{"formula": "gaseous Te(OEt)2⁺", "case": "doublet, cation of: diethoxotellurium", "xc": "ωB97X-D3(BJ)", "ZPVE [eV]": 3.848}
{"formula": "C solute atom at the [1-10]-axis Σ3 symmetric tilt CSL boundary on the (111) plane of bcc Mo", "case": "lowest-energy interstitial site, one solute atom per 0.69 nm²", "xc": "r2SCAN", "remark": "this method missed its lab check", "solute trapping energy relative to an interstitial site in bulk Mo, negative if trapped [eV]": -2.44}
{"formula": "amorphous HfO2 with 6.7 OH groups/nm²", "case": "N atom (bonded to 2 C and Hf; accepting an H bond from O) of intact adsorbed Hf(NMe2)4, adsorbed at a surface density of 0.84 × 10¹⁴ per cm²", "xc": "r2SCAN ΔSCF on r2SCAN+rVV10 geometries", "remark": "its lab check passed, but had no case like this; one small patch, and a learned potential made the glass; at best metastable, as a reacted form is lower; a bond of the surface opens", "N 1s binding energy (referenced to the vacuum level of the adsorbate-free surface, calibrated to one measured line) [eV]": 402.68}
{"formula": "amorphous In-Ga-Zn oxide (In:Ga:Zn = 1:2:1)", "case": "Ga atom (bonded to 4 O; 3.42 Å from the defect) at an O vacancy holding one H (charge +1; as H on metal; the missing O was bonded to 3 In and 1 Ga; nearest metals In at 1.9 Å, In at 2.5 Å, In at 2.6 Å, Ga at 2.7 Å and Zn at 3.0 Å)", "xc": "HSE06 on r2SCAN geometries", "remark": "such values missed their lab check; a learned potential made the glass; includes a lasting rearrangement of the glass; the sign means little, as η is near 1", "⁷¹Ga quadrupole coupling constant (C_Q) [MHz]": 12.4}
{"formula": "HZO (HfZrO4)", "sg": "Pc", "case": "gallium substituting for hafnium, polar orthorhombic phase, Hf and Zr in alternate (001) planes, charge +1, spin 1, about C1 symmetry", "xc": "r2SCAN on HSE06 geometries", "remark": "a lower, rearranged state exists", "sum of Ga atomic spin populations [electrons]": -0.01, "sum of Hf atomic spin populations [electrons]": -0.03, "sum of O atomic spin populations [electrons]": 2.07, "sum of Zr atomic spin populations [electrons]": -0.03}
{"formula": "clean (0001) facet of Ru", "case": "reaction [C2F3O2]* + HfCp(NMe2)3 → NMe2* + [C2F3O2]Hf(C5H5)(NMe2)2* (HfCp(NMe2)3 = (cyclopentadienyl)tris(dimethylamido)hafnium) at a full inhibitor layer of CF3COOH (bound by CF3COOH → C2O2F3* + ½ H2; 6.3 per nm²), 10 Pa gas pressure, 1.57 nm² cell", "xc": "transition-state theory on r2SCAN+rVV10", "remark": "not checked against measurements; a surface atom is drawn up, over an unknown barrier; from a constrained structure, not a true saddle; the adsorbed precursor is ionized, so this holds only at about one per cell; the final products' energy is unknown; with estimated vibrations", "log10(r_net / s⁻¹) per site at 150 °C, competing reactions neglected": -90.1, "log10(r_net / s⁻¹) per site at 250 °C, competing reactions neglected": -74.2, "log10(r_net / s⁻¹) per site at 350 °C, competing reactions neglected": -63.4}
{"formula": "gas-phase dissociative electron attachment e⁻ + PCl2(NHMe) → PCl(NHMe) + Cl⁻", "xc": "ωB97M-V//ωB97X-D3(BJ)", "remark": "not checked against measurements", "thermodynamic threshold (T = 0 K) [eV]": -0.01}
{"formula": "CH2CCHCH adsorbed on Si-terminated PtSi(011) (axes b < a < c)", "xc": "optB88-vdW//rev-vdW-DF2", "remark": "the same calculation in rev-vdW-DF2 missed its lab check", "formation energy relative to CH4(g) and H2(g) [eV]": 3.75}
{"formula": "gas-phase reaction HfCpCl3 + SiH(OSiH3)3 → HfHCl3 + Si(OSiH3)3(cyclo[CHCHCHCHCH])", "case": "second reactant: a molecular model of a hydride; surface modeled: silica", "xc": "ωB97M-V//ωB97X-D3(BJ)", "remark": "not checked against measurements; the saddle lies below the separated products; another of the model's groups binds in the highest saddle, which may lie too low", "H(TS) − H(separated reactants) at 298 K on the singlet (S = 0) surface [kJ/mol]": 129.9}
{"formula": "Mg-doped rutile TiO2 with 2 Mg replacing Ti and 2 O vacancies per 8 formula units", "case": "energetically most favorable arrangement found, stress-free (P1), referred to the ideal rutile cell with a ≤ b", "xc": "LDA", "remark": "not checked against measurements; the rutile cell is probably only metastable", "a [Å]": 4.519, "lattice constant b [Å]": 4.604, "length of lattice vector c [Å]": 3.015, "V/f.u. [Å³]": 31.34, "largest cell-angle deviation Δθ_max from 90° [deg]": 1.3}
{"formula": "intermediate in the aqueous cleavage of the Si-C bond of SiF3-CH3 (a cluster model of a low-k organosilicate) by water", "case": "3 further explicit waters, in pure water, associative path; at this point: adduct", "xc": "B3LYP-D4/C-PCM", "Si(central)–C(leaving) bond length [Å]": 1.852, "interatomic distance between Si and O in the new bond [Å]": 1.939, "new bond–leaving group bond angle [deg]": 92}
{"formula": "antipolar orthorhombic (Pbca) ZrO2 with La on 6.25% of the cation sites, Ga on 6.25% of the cation sites and compensating vacancies on 3.12% of the O sites", "case": "stress-free, one quasi-random Zr28La2Ga2O62 cell", "xc": "r2SCAN+rVV10", "volume per cation [Å³]": 34.08}
{"formula": "bare α-quartz SiO2(0001), closed by siloxane bridges", "case": "band of the antisymmetric C-H stretch of CH3 bonded to N (the 3rd highest in wavenumber of 4 such; 2 modes per cell) at the reacting site after the step Hf(NEtMe)4 → Hf(NEtMe)3* + NEtMe*, 1.4 nm² supercell", "xc": "r2SCAN+rVV10", "remark": "the product may have lower forms", "d_avg of the bonds involved in the stretching mode [Å]": 1.094, "longitudinal interatomic force constant (Cartesian IFC) of the bond [eV/Å²]": 29.4}
{"formula": "the aqueous equilibrium [Ce(H2O)9]⁴⁺ + C2O4²⁻ ⇌ [Ce(C2O4)(H2O)6]²⁺ + 3 H2O", "case": "ligand, in any protonation state: oxalate", "xc": "PBE0-D3(BJ)/SMD//B3LYP-D4 with 12 explicit outer waters", "remark": "the same calculation in ωB97M-V/SMD missed its lab check; the method's mean absolute error on like measurements is 2.2 log units", "log10 of the complex formation constant at 25 °C": 17.4}
{"formula": "InGaZnO4 (amorphous, quench rate = 3 K/ps)", "case": "O atom (bonded to 2 In and 1 Ga; to 2 In, 1 Ga and 1 Zn without the defect; 2.78 Å from the defect) at an O vacancy holding one H (charge -1; as H on metal; the missing O was bonded to 1 In, 1 Ga and 1 Zn; nearest metals In at 1.7 Å, Ga at 1.8 Å, Zn at 2.1 Å, Zn at 2.8 Å and Ga at 3.1 Å)", "xc": "HSE06 on r2SCAN geometries", "remark": "such values missed their lab check; a learned potential made the glass; metals trap two of the electrons, and in HSE06 such forms are almost never as stable as charge +1", "¹⁷O QCC (C_Q) [MHz]": 5.18}
{"formula": "rutile-phase TiO2 doped substitutionally with 1 Sr in place of Ti and interstitially with 2 H per 16 formula units", "case": "lowest-energy configuration found, zero stress, space group P1", "xc": "r2SCAN+rVV10", "remark": "not checked against measurements; the rutile cell can't hold a distortion that may lower it", "effective coordination number of Sr": 6, "maximum displacement of strontium atoms from their ideal sites [Å]": 0.28, "maximum displacement of oxygen atoms from their ideal sites [Å]": 0.54, "mean H–X distance (X = bonded atom) [Å]": 0.981, "shortest nearest-neighbour bond length at H sites [Å]": 0.979, "effective coordination number of H": 1}
{"formula": "silicon-I", "case": "complex formed by a substitutional indium dopant and a substitutional indium dopant, charge -1, spin 1/2, about D3d symmetry, nucleus: Si with 4 Si at 2.34 to 2.37 Å, 3.71 Å from the atom with the most spin, mean of 6 alike", "xc": "r2SCAN on HSE06 geometries", "remark": "the isotropic part lacks core polarization", "²⁹Si isotropic hyperfine coupling constant [MHz]": -19.8, "silicon-29 dipolar hyperfine coupling constant (A∥ − A_iso)/2 [MHz]": -2.99}
{"formula": "gas-phase formation of Ti(SiCl3)Br3 and SiBrCl3 from TiBr4 and Si2Cl6 by silylation", "xc": "PW6B95-D3(BJ)//ωB97X-D3(BJ)", "remark": "not checked against measurements", "H(products) − H(reactants) at 298 K [kJ/mol]": 69.5}
{"formula": "gaseous Sr(O2CH)⁻", "case": "singlet, anion of: (formato)strontium", "xc": "ωB97X-D3(BJ)", "ZPVE [eV]": 0.608, "lowest harmonic wavenumber ν̃_min [cm-1]": 161, "highest harmonic vibrational frequency [cm-1]": 2926}
{"formula": "gas-phase dissociative electron attachment e⁻ + SrCp → Sr + Cp⁻", "xc": "PBE0-D3(BJ)//ωB97X-D3(BJ)", "remark": "not checked against measurements", "thermodynamic threshold (T = 0 K) [eV]": 1.32}
{"formula": "complex of added fluorine and a trivalent carbon center (back-bonded to three Si) near the interface in SiO2-covered polar-face 4H-SiC", "case": "0.9 Å from the SiO2/4H-SiC(000-1) C-face interface (interface 2), on the 4H-SiC side", "xc": "HSE06", "remark": "one site in one model; the site was built around H, so may be tight; a lower structure may be missing; not checked against measurements", "binding energy of F relative to a free F atom (positive if bound), charge state 0 before and after binding [eV]": 3.81, "F binding energy Eb (vs. free atom, positive = bound, EF at the 4H-SiC VBM) [eV]": 3.81, "energy released on binding a free F atom with the Fermi level in the middle of the 4H-SiC band gap [eV]": 3.81, "BE w.r.t. free F atom (positive = bound, EF at 4H-SiC CB edge) [eV]": 2.52}
{"formula": "rock salt-type AlN:Mg,Hf (12.5% Mg, 12.5% Hf, relative to all cations)", "case": "stress-free, Al36Mg6Hf6N48 SQS supercell, one configuration", "xc": "HSE06 on r2SCAN+rVV10 geometries", "remark": "the same calculation in r2SCAN+rVV10 missed its lab check", "relative energy with respect to the wurtzite phase [meV per formula unit]": 155.0}
{"formula": "short-circuited Al(111)/wurtzite GaN(0001)/Al(111) capacitor", "case": "8 cation planes thick, fcc Al strained to fit the film, single domain", "xc": "r2SCAN+rVV10", "remark": "not checked against measurements; an electrode reconstructed; an interface reacted", "film-center-to-bulk ratio of out-of-plane polarization [%]": 100}
{"formula": "the gas-phase reaction Nb(NMe2)5 → NbH(NMe2)4 + MeN=CH2", "xc": "transition-state theory on ωB97M(2)//PBE0-D3(BJ)", "remark": "not checked against measurements; the saddle lies below the separated products", "log10 of the high-pressure-limit rate constant in s⁻¹ at 200 °C": -3.4, "log10 of the high-pressure-limit rate constant in s⁻¹ at 300 °C": -0.5, "log10 of the high-pressure-limit rate constant in s⁻¹ at 400 °C": 1.6}